| formula | symmetry | system | functional | remark | result |
|---|---|---|---|---|---|
| gas-phase abstraction Nb((CH3)3CN)(N(CH3)2)3 + CH3 → Nb(CH3C(CH2)(CH3)N)(N(CH3)2)3 + CH4 | - | - | ωB97X-D3(BJ) | - | Hirshfeld charge on the Nb in the first product 0.78 e; C-H distance (new bond in the second product) 1.10 Å; C-H Mayer bond order (new bond in the second product) 1.00; Hirshfeld charge on the C in the second product -0.17 e |
| Al3Nb | I4/mmm, No. 139 | D022 structure, under a constant hydrostatic tension of 2 GPa, in tension along [100], other stresses relaxed, stress and strain counted from the hydrostatic state | r²SCAN | - | stiffness of the softest long-wavelength acoustic wave (at 10% tensile strain) 53.0 GPa; stiffness of the softest long-wavelength acoustic wave (at 12.5% tensile strain) 35.7 GPa |
| a 4-atom Ti cluster on monolayer MoTe2 | - | lowest form found, unreacted with the surface | rev-vdW-DF2 | the same calculation in r2SCAN+rVV10 missed its lab check; rests on an intact structure that is metastable against reacting with the surface | binding energy per atom against isolated adatoms (positive if bound) 1.25 eV; energy to detach one atom as an isolated adatom 1.34 eV; energy per atom relative to the bulk metal 2.12 eV; binding energy per atom against free atoms (positive if bound) 3.27 eV; energy to split into adsorbed clusters of 2 and 2 atoms 2.92 eV |
| single interstitial Ir atom in a-AlN | - | Fermi level at mid-gap | r²SCAN+rVV10 on r²SCAN geometries | not checked against measurements; a learned potential made the glass | most stable charge state 0.00 e |
| Si2CN4 | Aea2, No. 41 | Au incorporated on the C sublattice (AuC) | HSE | - | distance from the Au atom to its nearest neighbour, N (charge 0) 1.81 Å; displacement of the Au atom from the lattice site (charge 0) 0.48 Å; distance from the Au atom to its nearest neighbour, N (charge -1) 1.83 Å; displacement of the Au atom from the lattice site (charge -1) 0.60 Å; distance from the Au atom to its nearest neighbour, N (charge -2) 1.89 Å; displacement of the Au atom from the lattice site (charge -2) 0.57 Å |
| amorphous Ga-Zn oxide (Ga:Zn = 2:1) | - | O atom (bonded to 2 Ga and 1 Zn at 1.83 to 1.94 Å), defect-free, quenched sample 6 | LAK on r²SCAN geometries | such values missed their lab check; a learned potential made the glass | quadrupole coupling C_Q of ¹⁷O 5.23 MHz |
| amorphous In-Ga-Zn oxide (In:Ga:Zn = 1:2:1) | - | O atom (bonded to 2 Ga and 1 Zn at 1.85 to 1.97 Å), defect-free, quenched sample 6 | LAK on r²SCAN geometries | such values missed their lab check; a learned potential made the glass | quadrupole coupling C_Q of ¹⁷O 5.15 MHz |
| 4H-SiC | - | Sc incorporated on the Si sublattice paired with P incorporated on the C sublattice (ScSi–PC), 4H polytype, charge +1, spin 1/2, on the quasi-cubic site of C and the quasi-cubic site of Si, about Cs symmetry, nucleus: P with 3 Si at 2.14 to 2.16 Å and 1 Sc at 2.43 Å, part of the defect, 3.32 Å from the atom with the most spin | HSE | - | net spin on the atom (in its Voronoi cell) 0.006 electrons; net p spin on the atom (in its PAW sphere) 0.003 electrons; net d spin on the atom (in its PAW sphere) 0.001 electrons |
| the gas-phase dissociation Co(vtms)(CO)(NO) → Co(vtms)(NO) + CO | - | vtms: vinyltrimethylsilane | B2GP-PLYP-D3(BJ)//ωB97X-D3(BJ) | not checked against measurements | bond dissociation energy at 0 K 1.71 eV |
| ordered Hf0.5Zr0.5O2 | Pc, No. 7 | W incorporated on the Hf sublattice paired with Mg incorporated on the Hf sublattice (WHf–MgHf), polar orthorhombic phase, Hf and Zr in alternate (001) planes, charge -2, spin 1, about C1 symmetry, nucleus: Zr with 7 O at 2.07 to 2.31 Å, 3.4 Å from the atom with the most spin | HSE | not checked against measurements | quadrupole coupling eQVzz/h of ⁹¹Zr -20.8 MHz; field-gradient asymmetry η 0.69 |
| aqueous-phase reaction of H2O with Si(SiH3)(OH)2-SiH3 (Si cluster model) that breaks the Si-Si bond | - | 2 further explicit waters, in pure water, direct path with no adduct | PBE0-D3(BJ)/SMD//B3LYP-D4 | this method missed its lab check | Gibbs energy of the reactant complex relative to the separated reactants (25 °C) 4.5 kJ/mol; Gibbs energy of the first transition state relative to the separated reactants (Si-O forms and Si-Si breaks, 25 °C) 96.1 kJ/mol; Gibbs energy of the intermediate relative to the separated reactants (with the bond broken and a new group on the center, 25 °C) 83.1 kJ/mol; Gibbs energy of the second transition state relative to the separated reactants (H transfer, 25 °C) 84.9 kJ/mol; Gibbs energy of the product complex relative to the separated reactants (25 °C) -79.5 kJ/mol |
| cyclo[CCCHCH(O)CH]_ad → CHCCCHCHO_ad on the (100) surface of Ir | - | - | rev-vdW-DF2 | not checked against measurements | reaction energy (each species adsorbed separately) -0.38 eV |